Calculated properties

crystal  space group  system  theory  computed band gap [eV]
HfTi2MoC2N2  C2  C2 order  DFT-r2SCAN  0.0